non-crystalline HfO2 with 6.7 surface OH groups per square nanometer, methoxo(methyl)bis(methylcyclopentadienyl)hafnium adsorbed on a full inhibitor layer of ethanol (bound by EtOH + OH* → C2H5O* + H2O; 5.9 per nm²), lateral cell area: 1.19 nm² by r2SCAN+rVV10 (remark: not checked against measurements; one patch of a glass that a learned potential made) -> molecular adsorption energy (negative if bound) -0.84 eV
clean (110) facet of W, reaction MoCl5 → MoCl4* + Cl* at a full inhibitor layer of octylphosphonic acid (bound by OctPO3H2 → PC8H18O3* + ½ H2; 5.4 per nm²), lateral cell area: 1.48 nm² by rev-vdW-DF2//r2SCAN+rVV10 (remark: not checked against measurements; includes a rearrangement of the surface; the inhibitors move aside, over an unknown barrier) -> energy of the adsorbed products relative to the separated reactants -1.56 eV